Computed values

SnHgK2Se4 in I-42m, #121 (at p = 4 GPa) was studied in r²SCAN, where its wavenumber of the lowest-lying optical phonon at the Brillouin zone centre (negative if imaginary) equals 37.31 1/cm, its mean high-frequency relative permittivity equals 6.486, its static refractive index n(0) averaged over directions equals 2.547 and its ne − no equals 0.495.
Within vdW-DF3-opt2, L1₂-ordered AgPt3 is found to have a wavenumber of the lowest-lying optical phonon at the Brillouin zone centre (negative if imaginary) of 120.6 1/cm.
Sr2SiF8 in C2/m, #12 was studied in r²SCAN, where its wavenumber of the lowest-lying optical phonon at the Brillouin zone centre (negative if imaginary) equals 77.39 1/cm, its mean high-frequency relative permittivity equals 2.036 and its static refractive index n(0) averaged over directions equals 1.427.
Al3GaAs2PSb in Pm, #6 ((001) in-plane biaxial strain of +0.5%) was studied in GGA-PBEsol, where its wavenumber of the lowest-lying optical phonon at the Brillouin zone centre (negative if imaginary) equals 50.87 1/cm.
AlGa2AgLa in Imm2, #44 was studied in SevenNet-l3i5 (machine-learned potential), where its wavenumber of the lowest-lying optical phonon at the Brillouin zone centre (negative if imaginary) equals 42.77 1/cm.
Within GGA-PBEsol, LiTlS in P3m1 (+1.12% shear strain between [0001] and [1-100]) is found to have a wavenumber of the lowest-lying optical phonon at the Brillouin zone centre (negative if imaginary) of 107.7 1/cm, a mean high-frequency relative permittivity of 7.451 and a static refractive index n(0) averaged over directions of 2.730.
Mg2Sr2SiGe in Pmc21, #26 was studied in r²SCAN, where its wavenumber of the lowest-lying optical phonon at the Brillouin zone centre (negative if imaginary) equals 85.27 1/cm.
Within HSE, C54 TiGe2 ((001) biaxial strain, ε∥ = +1%, ε⊥ = 0) is found to have a wavenumber of the lowest-lying optical phonon at the Brillouin zone centre (negative if imaginary) of 90.62 1/cm.
Al3PtZr2 in P3m1, #156 was studied in SevenNet-0 (machine-learned potential), where its wavenumber of the lowest-lying optical phonon at the Brillouin zone centre (negative if imaginary) equals 33.88 1/cm.
Within r²SCAN, CsH2N in P1, #1 is found to have a wavenumber of the lowest-lying optical phonon at the Brillouin zone centre (negative if imaginary) of 123.1 1/cm, a mean high-frequency relative permittivity of 2.638 and a static refractive index n(0) averaged over directions of 1.624.
Within GGA-PBEsol, In2V2N in R-3m, #166 is found to have a wavenumber of the lowest-lying optical phonon at the Brillouin zone centre (negative if imaginary) of 54.25 1/cm.
Within r²SCAN, HfMnRu2 in P4/mmm is found to have a wavenumber of the lowest-lying optical phonon at the Brillouin zone centre (negative if imaginary) of 124.5 1/cm.